Simulation summary

When a silicon vacancy close to the interface between a SiO<sub>2</sub> overlayer and 4H-SiC(11-20) (at a depth of 2.3 Å in the 4H-SiC from interface 1, site bound to 4 C) is calculated with r2SCAN (remark: one site in one model; one charge is only metastable; the same calculation in HSE06 missed its lab check), the trap energy E<sub>T</sub> − E<sub>V</sub> for the -2/-3 transition, with E<sub>V</sub> of 4H-SiC is 2.70 eV.